Simulation summary

Mg4SnGeSi2N8 (P1) / r²SCAN / total (electronic + ionic) dielectric constant: 8.9
K₅NaSb₂O₈ (P2) / PBEsol / ΔE_f: -1.64 eV per atom